Computed values

According to DFT-HSE06, CsRuH2F8 (space group C2/m) has a theoretical minimum direct band gap of 3.77 eV.